First-principles data

| Crystal | Symmetry | Method | Result |
|---|---|---|---|
| PtHfTeSe6 | P2/m | r²SCAN+rVV10 | density 6.66 g/cm³; energy above competing phases 34 meV/atom; cohesive energy 4.14 eV/atom |
| ordered Ba0.5Ca0.5S | P-3m1, No. 164 | r2SCAN meta-GGA | density 3.60 g/cm³; energy above competing phases 58 meV/atom; cohesive energy 4.89 eV/atom |
| EuTiCr3As5 (europium titanium chromium arsenide) | P63mc, No. 186 | r2SCAN meta-GGA | density 6.22 g/cm³; energy above competing phases 145 meV/atom; cohesive energy 3.76 eV/atom; states at Fermi level 0.43 per eV per atom |
| CuFeMnRuTi2 | Pmm2, No. 25 | r2SCAN meta-GGA | density 7.52 g/cm³; energy above competing phases 105 meV/atom; cohesive energy 4.86 eV/atom; states at Fermi level 0.40 per eV per atom |
| Cu3SiTe | P1 | r²SCAN+rVV10 | density 6.34 g/cm³; energy above competing phases 88 meV/atom; cohesive energy 3.95 eV/atom; states at Fermi level 0.22 per eV per atom |
| Ga3P4 (gallium phosphide) | P63/mmc, No. 194 | r²SCAN+rVV10 | density 4.01 g/cm³; energy above competing phases 329 meV/atom; cohesive energy 3.44 eV/atom; states at Fermi level 0.22 per eV per atom |
| TaB6 (tantalum boride) | P3m1, No. 156 | r2SCAN meta-GGA | density 6.78 g/cm³; energy above competing phases 207 meV/atom; cohesive energy 6.58 eV/atom; states at Fermi level 0.18 per eV per atom |
| CrCsFeLiO9V2 | P21/m, No. 11 | r2SCAN meta-GGA | density 3.74 g/cm³; energy above competing phases 25 meV/atom; cohesive energy 5.39 eV/atom |
| Al3CO2 | P1, No. 1 | r²SCAN+rVV10 | density 3.34 g/cm³; energy above competing phases 121 meV/atom; cohesive energy 5.95 eV/atom; states at Fermi level 0.05 per eV per atom |
| Hf2Se5 | C2/m | r²SCAN+rVV10 | density 6.98 g/cm³; energy above competing phases 17 meV/atom; cohesive energy 5.16 eV/atom |
| BaCr2SnS5 (barium chromium tin sulfide) | P-1, No. 2 | r2SCAN meta-GGA | density 3.88 g/cm³; energy above competing phases 25 meV/atom; cohesive energy 4.25 eV/atom |
| Hf5Ti2B2 | P21/m | r2SCAN meta-GGA | density 10.88 g/cm³; cohesive energy 6.32 eV/atom; states at Fermi level 0.55 per eV per atom |